First-principles data

[r²SCAN] NiTbGe (Pnma, no. 62): B_0 = 111 GPa
[PBEsol, at the ground state's structure] La₂O₄ (C2/m, no. 12): estimated energy separation from the Ce³⁺ 5d state to the conduction band minimum = 0.14 eV